Calculated properties

Q: What does DFT (r2SCAN) give for a (010) slab of La2Pd3Ga2 [Cmcm]?
A: The E_vac − EF is 3.64 eV.

Task: estimate the DFT (r2SCAN) result for a (10-12) slab of TiBeGe [P63/mmc].
Answer: E_vac − EF 4.56 eV